{"compound": "Cd2SnSe2Te", "space_group": "Imm2", "method": "DFT (PBEsol)", "E_form [eV/atom]": -0.39}
{"compound": "CoNi₃Sn₄", "space_group": "R3, #146", "method": "AM05", "remark": "doubtful: it includes the strain energy of another functional's geometry", "E_form [eV/atom]": -0.10}
{"compound": "BiSbSe₃", "space_group": "Cm, #8", "method": "r2SCAN+D3(BJ)", "remark": "doubtful: it includes the strain energy of another functional's geometry", "E_form [eV/atom]": -0.30}
{"compound": "Cr2PGe", "space_group": "P-6m2", "method": "DFT-LDA", "remark": "doubtful: it includes the strain energy of another functional's geometry", "E_form [eV/atom]": -0.29}
{"compound": "HfZr3S8", "space_group": "Amm2", "method": "DFT (r2SCAN)", "remark": "doubtful: it includes the strain energy of another functional's geometry", "E_form [eV/atom]": -1.57}
{"compound": "In₂GaBi₃", "space_group": "P3m1, #156", "method": "SCAN", "remark": "doubtful: it includes the strain energy of another functional's geometry", "E_form [eV/atom]": -0.03}
{"compound": "Ag₂CoPb", "space_group": "Fm-3m, #225", "method": "r2SCAN+rVV10", "remark": "not the ground state; doubtful: it includes the strain energy of another functional's geometry", "E_form [eV/atom]": 0.40}
{"compound": "CaZrP2", "space_group": "R-3m", "method": "DFT-LDA", "E_form [eV/atom]": -1.37}
{"compound": "Hf₃Fe₆Sn₂C", "space_group": "P-3m1, #164", "method": "DFT-LDA", "remark": "doubtful: it includes the strain energy of another functional's geometry", "E_form [eV/atom]": 0.00}
{"compound": "B2 VRu", "space_group": "Pm-3m, #221", "method": "PET-MAD-S 1.6 (machine-learned potential)", "E_form [eV/atom]": -0.29}
{"compound": "PtPdSi2", "space_group": "Cc", "method": "DFT-LDA", "remark": "doubtful: it includes the strain energy of another functional's geometry", "E_form [eV/atom]": -0.66}
{"compound": "HfZrTi₄N₆", "space_group": "C2/m, #12", "method": "r2SCAN+SOC", "remark": "doubtful: it includes the strain energy of another functional's geometry", "E_form [eV/atom]": -1.90}
{"compound": "In₈MoSSe₆", "space_group": "P3m1, #156", "method": "rVV10", "E_form [eV/atom]": -0.26}
{"compound": "PbZrN₂", "space_group": "P3m1, #156", "method": "PBE+D3(BJ)", "E_form [eV/atom]": -0.56}
{"compound": "magnesium silicon nitride", "space_group": "P3m1, #156", "method": "PET-OMAD-S (machine-learned potential)", "E_form [eV/atom]": -0.96}
{"compound": "Hg₄S₂SeTe", "space_group": "P3m1, #156", "method": "PBE+D3", "remark": "doubtful: it includes the strain energy of another functional's geometry", "E_form [eV/atom]": -0.16}
{"compound": "YBa₂NbO₆", "space_group": "P4/mmm, #123", "method": "DFT (r2SCAN)", "E_form [eV/atom]": -3.27}
{"compound": "MgSnO₂", "space_group": "P2₁/m, #11", "method": "vdW-DF-cx", "E_form [eV/atom]": -1.92}
{"compound": "CoNiGe", "space_group": "P3m1, #156", "method": "PET-OMat-S (machine-learned potential)", "E_form [eV/atom]": -0.18}
{"compound": "Cu₂InAlO₄", "space_group": "P312, #149", "method": "PBE+D3", "remark": "doubtful: it includes the strain energy of another functional's geometry", "E_form [eV/atom]": -1.57}
{"compound": "CoPtNiAl", "space_group": "Pmmm", "method": "DFT (r2SCAN)", "remark": "doubtful: it includes the strain energy of another functional's geometry", "E_form [eV/atom]": -0.50}
{"compound": "SrPbTi₂O₆", "space_group": "P4mm, #99", "method": "DFT (PBEsol)", "E_form [eV/atom]": -2.84}
{"compound": "Fe2IrNi2", "space_group": "R-3m", "method": "DFT-LDA", "remark": "not the ground state; doubtful: it includes the strain energy of another functional's geometry", "E_form [eV/atom]": 0.07}
{"compound": "Ti₂NbTa₂C₅", "space_group": "Imm2, #44", "method": "DFT (PBE)", "E_form [eV/atom]": -0.78}